Simulation summary

When an O atom (bonded to 2 In and 1 Ga; 3.44 Å from the defect) at an O vacancy (charge 0; the missing O was bonded to 1 In and 2 Ga; nearest metals Ga at 1.7 Å, In at 1.9 Å, Ga at 2.4 Å, In at 3.3 Å and Ga at 3.4 Å) in a-InGaZnO4 (cooling rate 3 K/ps) is calculated with LAK on r²SCAN geometries (remark: such values missed their lab check; a learned potential made the glass; the sign means little, as η is near 1), the quadrupole coupling C_Q of ¹⁷O is -3.83 MHz.